| crystal | functional | remark | result |
|---|---|---|---|
| S diffusion along the fcc Cu Σ3[1-10](111) STGB | r²SCAN | this method missed its lab check | relative energy of substitutional S, referenced to the most stable S state there 0.00 eV; E(S_Cu + V_Cu pair) − E(most stable S state there) 0.72 eV; ΔE of the S interstitial or interstitialcy vs. the most stable S configuration there 1.88 eV |
| S diffusion in fcc Rh (bulk) | RPBE | the same calculation in r2SCAN missed its lab check | relative energy of substitutional S, referenced to the most stable S state there 0.00 eV; E(S_Rh + V_Rh pair) − E(most stable S state there) 1.11 eV; ΔE of the S interstitial or interstitialcy vs. the most stable S configuration there 0.73 eV |